DFT results

| Crystal | Symmetry | Case | Method | Result |
|---|---|---|---|---|
| Mg-Zn-In compound Mg₄ZnIn₅ | #123 | (110) surface, t_film = 4.5 Å | DFT-r2SCAN | avg. NN distance r_NN 3.046 angstrom; distance between the top and bottom atomic planes of the slab 2.500 angstrom; minimum interatomic distance 2.866 angstrom |
| rubidium beryllium phosphide Rb₄BeP₂ | - | film with its surfaces parallel to the (11-20) planes, roughly 9 angstroms thick, using the ordered phase's crystallographic axes, outermost beryllium atoms replaced by magnesium | DFT-PBEsol | avg. NN distance r_NN 2.827 angstrom; thickness between the outermost atoms 6.603 angstrom; nearest-neighbour separation between a substitutional atom and the host film 2.371 angstrom |
| niobium copper telluride NbCuTe₂ | #11 | (010) surface, t_film = 3.8 Å | DFT-r2SCAN | avg. NN distance r_NN 2.587 angstrom; distance between the top and bottom atomic planes of the slab 3.895 angstrom; minimum interatomic distance 2.544 angstrom |
| zirconium titanium tantalum nitride Zr₃Ti₂TaN₆ | #12 | (010) surface, t_film = 4.7 Å | DFT-r2SCAN | avg. NN distance r_NN 2.120 angstrom; distance between the top and bottom atomic planes of the slab 3.022 angstrom; minimum interatomic distance 2.026 angstrom |
| Ti-Co-Ga compound TiCoGa₂ | - | film with its surfaces parallel to the (001) planes, roughly 9 angstroms thick, using the ordered phase's crystallographic axes, outermost gallium atoms replaced by aluminum | DFT-PBEsol | avg. NN distance r_NN 2.403 angstrom; thickness between the outermost atoms 8.575 angstrom; nearest-neighbour separation between a substitutional atom and the host film 2.381 angstrom |
| Co-Pt-Cu compound CoPt₃Cu₃ | #160 | (11-20) surface, t_film = 6.6 Å | DFT-PBEsol | avg. NN distance r_NN 2.473 angstrom; distance between the top and bottom atomic planes of the slab 5.421 angstrom; minimum interatomic distance 2.211 angstrom |
| orthorhombic NaBF₄ (100) | - | t_film = 10.2 Å | DFT-r2SCAN | avg. NN distance r_NN 1.547 angstrom; distance between the top and bottom atomic planes of the slab 8.940 angstrom; minimum interatomic distance 1.382 angstrom |
| CaMg2PBi | P3m1 | (11-20) surface, 4.5 Å film | DFT-HSE06 | avg. NN distance r_NN 2.649 angstrom; distance between the top and bottom atomic planes of the slab 3.286 angstrom; minimum interatomic distance 2.507 angstrom |
| Ru-Cu compound RuCu₅ | #12 | (100) surface, t_film = 3.8 Å | DFT-r2SCAN | avg. NN distance r_NN 2.464 angstrom; distance between the top and bottom atomic planes of the slab 2.446 angstrom; minimum interatomic distance 2.446 angstrom |
| Ca-Ni-Cu-Sn compound Ca₂NiCuSn₄ | #38 | (010) surface, t_film = 8.7 Å | DFT-r2SCAN | avg. NN distance r_NN 2.690 angstrom; distance between the top and bottom atomic planes of the slab 7.163 angstrom; minimum interatomic distance 2.469 angstrom |
| ruthenium palladium silicide Ru₄PdSi₅ | #123 | (110) surface, t_film = 6.2 Å | DFT-r2SCAN | avg. NN distance r_NN 2.477 angstrom; distance between the top and bottom atomic planes of the slab 4.310 angstrom; minimum interatomic distance 2.419 angstrom |
| zirconium chromium nitride Zr₂CrN₃ | #71 | (010) surface, t_film = 9.0 Å | DFT-r2SCAN | avg. NN distance r_NN 2.157 angstrom; distance between the top and bottom atomic planes of the slab 6.940 angstrom; minimum interatomic distance 2.100 angstrom |
| platinum cobalt germanide PtCoGe | - | film with its surfaces parallel to the (010) planes, roughly 9 angstroms thick, using the ordered phase's crystallographic axes, outermost cobalt atoms replaced by nickel | DFT-PBEsol | avg. NN distance r_NN 2.391 angstrom; thickness between the outermost atoms 7.429 angstrom; nearest-neighbour separation between a substitutional atom and the host film 2.344 angstrom |
| silver iron oxide AgFeO₂ | #15 | (001) surface, t_film = 5.0 Å | DFT-PBEsol | avg. NN distance r_NN 1.907 angstrom; distance between the top and bottom atomic planes of the slab 3.362 angstrom; minimum interatomic distance 1.828 angstrom |
| Zr-Ni-Cu-Al compound Zr₃NiCu₂Al₃ | #189 | (10-10) surface, t_film = 22.5 Å | DFT-r2SCAN | avg. NN distance r_NN 2.545 angstrom; distance between the top and bottom atomic planes of the slab 21.16 angstrom; minimum interatomic distance 2.466 angstrom |
| lead tin oxide PbSnO₃ | #12 | (100) surface, t_film = 6.3 Å | DFT-r2SCAN | avg. NN distance r_NN 2.102 angstrom; distance between the top and bottom atomic planes of the slab 4.620 angstrom; minimum interatomic distance 1.997 angstrom |